Q: What does r²SCAN give for PdAu (space group C2/m, No. 12)?
A: The L* (CIELAB colour) is 81, the a* is 1, the b* (CIELAB color) is 5 and the chroma (C*$_{ab}$) is 5.

Task: estimate the r²SCAN result for ordered Mg$_{0.5}$Zn$_{1.5}$Al (space group C2/c, No. 15).
Answer: L* (CIELAB colour) 92, a* 1, b* (CIELAB color) -4 and chroma (C*$_{ab}$) 4

Q: What does r²SCAN give for YAl$_8$ (space group I4/mmm, No. 139)?
A: The L* (CIELAB colour) is 91, the a* is 0.00, the b* (CIELAB color) is -1 and the chroma (C*$_{ab}$) is 1.

Task: estimate the r²SCAN result for CaRuGa$_5$ (space group P4/mmm, No. 123).
Answer: L* (CIELAB colour) 81, a* 3, b* (CIELAB color) 0.00 and chroma (C*$_{ab}$) 3

Task: estimate the r²SCAN result for Ba3Pd4Zn2 (space group C2/m).
Answer: L* (CIELAB colour) 72, a* 3, b* (CIELAB color) 0.00 and chroma (C*$_{ab}$) 3

Q: What does r²SCAN give for ScPdZn2 (space group Fm-3m)?
A: The L* (CIELAB colour) is 77, the a* is 6, the b* (CIELAB color) is 17 and the chroma (C*$_{ab}$) is 18.

Task: estimate the r2SCAN+rVV10 result for Ba$_2$Bi$_3$ (space group Immm, No. 71).
Answer: L* (CIELAB colour) 77, a* 1, b* (CIELAB color) 2 and chroma (C*$_{ab}$) 2

Task: estimate the r²SCAN result for Heusler Ru$_2$TiAl (space group Fm$\bar{3}$m, No. 225).
Answer: L* (CIELAB colour) 76, a* -1, b* (CIELAB color) -2 and chroma (C*$_{ab}$) 2

Q: What does r²SCAN give for ZrNiAl$_2$ (space group R$\bar{3}$m, No. 166)?
A: The L* (CIELAB colour) is 76, the a* is -1, the b* (CIELAB color) is -2 and the chroma (C*$_{ab}$) is 2.

Q: What does r²SCAN give for Zn$_6$Ga (space group R$\bar{3}$, No. 148)?
A: The L* (CIELAB colour) is 92, the a* is -1, the b* (CIELAB color) is -2 and the chroma (C*$_{ab}$) is 3.

Task: estimate the r²SCAN result for RhZnGe (space group P4/nmm, No. 129).
Answer: L* (CIELAB colour) 67, a* 6, b* (CIELAB color) -5 and chroma (C*$_{ab}$) 8

Task: estimate the r²SCAN result for TiCoIrGe (space group I$\bar{4}$m2, No. 119).
Answer: L* (CIELAB colour) 79, a* 3, b* (CIELAB color) 0.00 and chroma (C*$_{ab}$) 3

Q: What does r²SCAN give for Zr$_6$CuZn (space group Pm$\bar{3}$, No. 200)?
A: The L* (CIELAB colour) is 84, the a* is 2, the b* (CIELAB color) is 0.00 and the chroma (C*$_{ab}$) is 2.

Task: estimate the r²SCAN result for Mg$_2$TiPd$_3$ (space group Cmmm, No. 65).
Answer: L* (CIELAB colour) 79, a* -4, b* (CIELAB color) 9 and chroma (C*$_{ab}$) 10

Task: estimate the r²SCAN result for CoAuSe$_4$ (space group P2/m, No. 10).
Answer: L* (CIELAB colour) 76, a* -1, b* (CIELAB color) 3 and chroma (C*$_{ab}$) 4

Q: What does r²SCAN give for Y$_6$InP$_2$S$_3$ (space group C2/m, No. 12)?
A: The L* (CIELAB colour) is 62, the a* is 4, the b* (CIELAB color) is 2 and the chroma (C*$_{ab}$) is 5.

Task: estimate the r²SCAN result for HfZrPt (space group Fmmm, No. 69).
Answer: L* (CIELAB colour) 80, a* 1, b* (CIELAB color) 5 and chroma (C*$_{ab}$) 5

Q: What does r²SCAN give for Pd$_6$Au$_2$Si (space group Amm2, No. 38)?
A: The L* (CIELAB colour) is 81, the a* is 2, the b* (CIELAB color) is 3 and the chroma (C*$_{ab}$) is 3.

Q: What does r²SCAN give for La2Pd3ZnP4 (space group P-4m2)?
A: The L* (CIELAB colour) is 72, the a* is -2, the b* (CIELAB color) is -3 and the chroma (C*$_{ab}$) is 3.

Q: What does r²SCAN give for Ir$_6$InB$_5$ (space group C2/m, No. 12)?
A: The L* (CIELAB colour) is 76, the a* is 0.00, the b* (CIELAB color) is 3 and the chroma (C*$_{ab}$) is 3.

Task: estimate the r²SCAN result for Li$_2$MgIr (space group P$\bar{4}$3m, No. 215).
Answer: L* (CIELAB colour) 84, a* 2, b* (CIELAB color) 4 and chroma (C*$_{ab}$) 4

Task: estimate the r²SCAN result for Fe4Ir (space group I4/m).
Answer: L* (CIELAB colour) 79, a* 1, b* (CIELAB color) 3 and chroma (C*$_{ab}$) 3

Q: What does r²SCAN give for Ba$_3$CuGa$_4$ (space group Pmmn, No. 59)?
A: The L* (CIELAB colour) is 76, the a* is 0.00, the b* (CIELAB color) is 2 and the chroma (C*$_{ab}$) is 2.

Q: What does r²SCAN give for Ca$_2$Rh$_3$Si$_5$ (space group C2/c, No. 15)?
A: The L* (CIELAB colour) is 73, the a* is 1, the b* (CIELAB color) is 5 and the chroma (C*$_{ab}$) is 5.

Q: What does r²SCAN give for Sr$_2$PdAl$_6$ (space group P$\bar{3}$m1, No. 164)?
A: The L* (CIELAB colour) is 82, the a* is 2, the b* (CIELAB color) is 1 and the chroma (C*$_{ab}$) is 2.

Q: What does r²SCAN give for BaMgIn$_2$Ga$_2$ (space group P$\bar{3}$m1, No. 164)?
A: The L* (CIELAB colour) is 85, the a* is -1, the b* (CIELAB color) is 1 and the chroma (C*$_{ab}$) is 2.

Task: estimate the r²SCAN result for MgRuSn (space group Fdd2, No. 43).
Answer: L* (CIELAB colour) 75, a* 1, b* (CIELAB color) -1 and chroma (C*$_{ab}$) 1

Q: What does r²SCAN give for Ca2Pt3 (space group Cmce)?
A: The L* (CIELAB colour) is 74, the a* is 0.00, the b* (CIELAB color) is 0.00 and the chroma (C*$_{ab}$) is 0.00.

Q: What does r²SCAN give for Y$_2$IrInC (space group P4/mmm, No. 123)?
A: The L* (CIELAB colour) is 75, the a* is 4, the b* (CIELAB color) is -1 and the chroma (C*$_{ab}$) is 4.

Task: estimate the r2SCAN+rVV10 result for Sr2IrSbN (space group P4/mmm).
Answer: L* (CIELAB colour) 74, a* 0.00, b* (CIELAB color) 8 and chroma (C*$_{ab}$) 8

Task: estimate the r²SCAN result for Sr$_2$Au$_{15}$In$_2$ (space group R$\bar{3}$m, No. 166).
Answer: L* (CIELAB colour) 83, a* 4, b* (CIELAB color) 10 and chroma (C*$_{ab}$) 11

Q: What does r2SCAN+rVV10 give for Na6TlSb4 (space group C2/c)?
A: The L* (CIELAB colour) is 70, the a* is 0.00, the b* (CIELAB color) is 0.00 and the chroma (C*$_{ab}$) is 1.